At the TASK level, an O vacancy near the interface of amorphous Al2O3 on monolayer WSe2 (within non-crystalline Al2O3, 1.7 Å from interface no. 1) (remark: one site in one model; a metastable level in HSE06; a lower structure may be missing; the same calculation in HSE06 missed its lab check) shows a transition level above valence band of monolayer WSe2 (+2/+1) of 0.13 eV.